Simulation summary

With r2SCAN+rVV10, we obtain for spinel Mg₂GeO₄(110) with a B2 HoRh(110) overlayer a shortest nearest-neighbour distance across the interface of 2.20 angstrom and an interfacial dipole of -0.659 eV.
Calculations on cubic BaF₂(110)/cubic LuNiSb(110), coincidence cell 2 with r2SCAN+rVV10 with HSE06 band edges yield a valence-band offset (BaF₂ minus LuNiSb) of -6.74 eV and a conduction-band offset (BaF₂ minus LuNiSb) of 1.75 eV.
With r2SCAN+rVV10 with HSE06 band edges, we obtain for Fm-3m BaF2(111) on C2/c BiVO4(010) a valence-band offset (BaF₂ minus BiVO₄) of -2.49 eV and a conduction-band offset (BaF₂ minus BiVO₄) of 3.20 eV.
With r2SCAN+rVV10 with HSE06 band edges, we obtain for a cubic TbHg(110) contact to tetragonal CdZnTe₂(100) [zincblende (110)] (remark: this method failed a lab check: a barrier's change between two metals on one substrate; 4f levels left out) an n-SBH of 0.414 eV and a p-SBH of 1.12 eV.
Calculations on Ge/Si0.8125Ge0.0625Sn0.125 on Ge(001) with HSE06 + spin-orbit coupling yield a valence-band offset (Ge minus Si₀.₈₁₂₅Ge₀.₀₆₂₅Sn₀.₁₂₅) of 0.352 eV and a theoretical bandgap of Ge of 0.716 eV.
Calculations on P63/mmc Ti2GaC(0001) on F-43m BAs(110) with r2SCAN+rVV10 with HSE06 band edges (remark: this method failed a lab check: a barrier's change between two metals on one substrate) yield an n-SBH of 1.17 eV and a p-SBH of 0.589 eV.
Calculations on the TiO₂(110) (rutile structure)/Rh(001) interface with r2SCAN+rVV10 yield a metal–substrate distance of 1.72 angstrom.
With r2SCAN+rVV10, we obtain for Ga(010) on BaO-ended BaTiO3(001) (cubic perovskite structure) a metal–substrate distance of 3.05 angstrom.